DFT results

optB88-vdW gives Se substituting for Te in La4SbAs2Te (P2/m) (1 in 4) a N(E) within ~0.4 eV of E_F of 0.293 states/eV per atom.

HSE06 gives an orthorhombic KLi2As(1 0 0) slab (Pmmn) (thickness t = 8.9 Å) a surface formation energy of 0.57 J/m².

OFR2 predicts that C_N (site 2 of 4) in monoclinic Ga7N4P3 (Cm) (1 in every 12 substituted) has a theoretical HOMO-LUMO energy gap ΔE_HL of 0.000 eV.

PET-OMat-S (machine-learned potential) predicts that V_Cu⁰ in tetragonal MgTiCu4In2 (P4/mmm) (supercell size: 32 atoms, reference: pure elements) has a formation energy of 0.32 eV.

PBEsol predicts that tetragonal IrPtNi2Al4 (I4mm) (remark: without LO-TO splitting) has a top zone-centre optical mode of 362 1/cm.

r2SCAN gives V_Pt⁰ (next to 4 Pt, 4 Ta and 4 Zn) in tetragonal TaPt4Zn3 (P4/mmm) (supercell size: 32 atoms, reference: pure elements) a formation energy of 2.61 eV.

HISS predicts that Ni_Cu in rhombohedral Y2Rh3Cu (R-3m) (1 in every 4 substituted) has a N(E) within ~0.4 eV of E_F of 0.563 states/eV per atom.

rev-vdW-DF2 predicts that Ti_In in beta-indium monoselenide (P6_3/mmc) (1 in every 16 substituted) (remark: doubtful: the moment doesn't fit the electron count, so bands are partly filled on this k-mesh) has a net magnetic moment of the simulation cell (spin only) of 0.786 Bohr magnetons and a max. atomic spin moment m_s of 0.563 Bohr magnetons.

N12 predicts that the (100) surface of Zr5FePt2 (Pbam) (7.2 Å film) has a N(E) within ~0.2 eV of E_F of 0.733 states/eV per atom.

r2SCAN gives N substituting for As in chalcopyrite CdSiAs2 (I-42d) (1 in 16) a substitution energy of 0.22 eV.

PBEsol predicts that Sn substituting for Fe in LiFeW2O8 (C2/c) (1 in 4) (remark: not the ground state) has a theoretical widest DOS gap near the Fermi level E_F of 0.780 eV and a theoretical HOMO-LUMO energy gap ΔE_HL of 0.000 eV.

PBEsol gives a tetragonal YZrAs(1 0 0) slab (I4/mmm) (thickness t = 6.1 Å) a N(E) within ~0.2 eV of E_F of 1.246 states/eV per atom.

LDA predicts that orthorhombic YMoN3 (Pmc2_1) has a m_e* of 1.37 m_e.

PBEsol gives PdSn6Bi2 (P31m) a N(E) within ~0.4 eV of E_F of 0.450 states/eV per atom.

r2SCAN+D3(BJ) predicts that a sheet of monoclinic MoReS4 (Cm) (1-layer-thick film) has a mean nearest-neighbour distance of 2.372 angstrom, a thickness t measured between outermost atomic centres of 3.208 angstrom, a lattice constant a of 3.098 angstrom and a unit cell dimension b of 11.34 angstrom.

LDA predicts that tetragonal Fe2NiAs (I4/mmm) has a net magnetization of 1.41 Bohr magnetons per atom.